DFT results

SrCaV₂O₇ in C2, no. 5 | DFT-HSE06 | Debye temperature from elastic constants 396.9 K
VWB₄ in Pmmm, no. 47, +1% uniaxial strain along [100] | HISS+SOC | mean atomic volume 8.1 Å³/atom